Compound  Space group  System  Functional  Remark  Energy of substitution [eV]
Cr3TaCN3  P3m1  B substituting for C, 1 in 4  LDA  -  0.56
W₃GeSi₅  #8  Al incorporated on the Si sublattice (Al_Si) (site 1 of 5), substituted fraction x = 1/15  PBEsol  -  0.21
NbTaO₅  #6  Ti incorporated on the Nb sublattice (Ti_Nb), substituted fraction x = 1/4  PBEsol  -  1.20
Sc2InN3  I4/mmm  O substituting for N (next to 4 In and 2 Sc), 1 in 15  MACE-MPA-0+D3(BJ) (machine-learned potential)  -  -3.21
α-MgLiP  -  Si incorporated on the P sublattice (Si_P), substituted fraction x = 1/16  PBEsol  -  2.82
Zn₂CuNi  #47  Fe incorporated on the Ni sublattice (Fe_Ni), -2.4% biaxial strain in the (010) plane ({001} in the parent tetragonal cell), 1/8 doping  PBEsol  doubtful: it includes the strain energy of another functional's geometry  0.87
ordered Mg₀.₅Zn₀.₅O  #156  Cu incorporated on the Zn sublattice (Cu_Zn) (site 2 of 2), substituted fraction x = 1/8  PBEsol  -  2.64
HfZrSi2O8  I-4  Ga substituting for Si (site 1 of 2), 1 in 4  PBE  -  4.67